DFT results

Crystal, Case, Theory, Calculated surface electronic gap [eV]
downeyite (O2Se), "(201) face, terminated by O over Se", r2SCAN+rVV10, 3.83